First-principles data

With r²SCAN+rVV10, we obtain for the reaction B2H6(g) → BH3* + BH3(g) (dissociative adsorption) at the two atoms of one dimer (bare Ge and bare Ge) on otherwise H-saturated Si(001)(2×1) (2.36 nm² cell) a r(B-Ge), bond formed, in the product geometry of 2.12 angstrom.

Calculations on the reaction B(CH3)3(g) → B(CH3)2* + CH3* (dissociative adsorption) at the two atoms of one dimer (bare Ge and bare Ge) on otherwise H-saturated Ge(001)(2×1) (2.56 nm² cell) with r²SCAN+rVV10 yield a r(B-Ge), bond formed, in the product geometry of 2.07 angstrom and a r(C-Ge), bond formed, in the product geometry of 1.97 angstrom.